Computed values

r²SCAN predicts that a freestanding 0.65-nm-thick (0001)-oriented thin film of osmium (Os) (#194) (thickness: 3 atomic layers, adsorbate: H (ordered, top side only), coverage: 7.7 atoms/nm²) (remark: not checked against measurements) has an energy of adsorption per hydrogen atom from 1/2 H2, negative when bound, neglecting zero-point vibrations of -0.44 eV.

r²SCAN gives a freestanding 1.13-nm-thick (110)-oriented thin film of cobalt disilicide (CoSi2) (#225) (thickness: 6 atomic layers, adsorbate: H (ordered, top side only), coverage: 5 atoms/nm²) (remark: not checked against measurements) an energy of adsorption per hydrogen atom from 1/2 H2, negative when bound, neglecting zero-point vibrations of -0.32 eV.